Q: What does DSH give for ordered Cd0.25Hg0.25Zn0.5Te (P3m1)?
A: The calculated minimum direct band gap is 1.392 eV.